K3PtP2 (C2/c, monoclinic) was studied in r²SCAN+rVV10, where its EFG V_zz (P) equals -6.92 ×10²¹ V/m² and its η_Q(P) equals 0.46.

CsTl2SbO4 (Pmn21, orthorhombic) was studied in r²SCAN+rVV10, where its EFG V_zz (Cs) equals -7.71 ×10²¹ V/m², its η_Q(Cs) equals 0.62, its magnitude of the Cs quadrupole coupling constant equals 0.640 MHz, its highest Cs NQR frequency equals 0.131 MHz, its EFG V_zz (Tl) equals -9.26 ×10²¹ V/m² and its η_Q(Tl) equals 0.32.

Within r2SCAN meta-GGA, Cs2PdPoO6 (P-3m1, trigonal) is found to have an EFG V_zz (O) of -14.4 ×10²¹ V/m², a η_Q(O) of 0.33, a magnitude of the O quadrupole coupling constant of 8.89 MHz and a highest O NQR frequency of 2.61 MHz.

Within r²SCAN+rVV10, AgScSnTe3 (Cmcm, orthorhombic) is found to have an EFG V_zz (Sn) of -4.24 ×10²¹ V/m² and a η_Q(Sn) of 0.27.

Sc3AuN (C2/c, monoclinic) was studied in r2SCAN meta-GGA, where its EFG V_zz (N) equals 0.11 ×10²¹ V/m², its η_Q(N) equals 0.31, its magnitude of the N quadrupole coupling constant equals 0.054 MHz and its highest N NQR frequency equals 0.045 MHz.

Within r2SCAN meta-GGA, Tl2PO3 (Pbca, orthorhombic) is found to have an EFG V_zz (P) of 1.11 ×10²¹ V/m² and a η_Q(P) of 0.64.

Pt8Zn2Ga (C2/m) was studied in r2SCAN meta-GGA, where its EFG V_zz (Zn) equals -2.56 ×10²¹ V/m², its η_Q(Zn) equals 0.18, its magnitude of the Zn quadrupole coupling constant equals 7.56 MHz, its highest Zn NQR frequency equals 2.25 MHz, its EFG V_zz (Ga) equals -4.80 ×10²¹ V/m² and its η_Q(Ga) equals 0.57.

Within r2SCAN meta-GGA, La2Mn3IrSi4 (P-4m2, tetragonal) is found to have an EFG V_zz (La) of -2.60 ×10²¹ V/m², a η_Q(La) of 0.85, a magnitude of the La quadrupole coupling constant of 12.9 MHz and a highest La NQR frequency of 2.56 MHz.

Within r²SCAN+rVV10, I2BrCl (Cmc21, orthorhombic) is found to have an EFG V_zz (Br) of -41.6 ×10²¹ V/m², a η_Q(Br) of 0.59, a magnitude of the Br quadrupole coupling constant of 310 MHz, a highest Br NQR frequency of 164 MHz, an EFG V_zz (Cl) of 33.6 ×10²¹ V/m² and a η_Q(Cl) of 0.09.

Within r2SCAN meta-GGA, Sn4OF6 (P212121, orthorhombic) is found to have an EFG V_zz (O) of -7.70 ×10²¹ V/m², a η_Q(O) of 0.04, a magnitude of the O quadrupole coupling constant of 4.77 MHz and a highest O NQR frequency of 1.43 MHz.

La2MgTiO6 (R-3, rhombohedral) was studied in r2SCAN meta-GGA, where its EFG V_zz (La) equals 11.1 ×10²¹ V/m², its η_Q(La) equals 0.00, its magnitude of the La quadrupole coupling constant equals 55.3 MHz, its highest La NQR frequency equals 11.9 MHz, its EFG V_zz (Mg) equals 0.37 ×10²¹ V/m² and its η_Q(Mg) equals 0.00.

Within r2SCAN meta-GGA, Sc4Mo2Si3C3 (C2/c, monoclinic) is found to have an EFG V_zz (Mo) of 1.99 ×10²¹ V/m², a η_Q(Mo) of 0.33, a magnitude of the Mo quadrupole coupling constant of 1.06 MHz and a highest Mo NQR frequency of 0.312 MHz.